Task: estimate the r2SCAN+U+rVV10 result for monoclinic MnSn2F6 in C2/c, #15.
Answer: net spin moment 0.6 Bohr magnetons per atom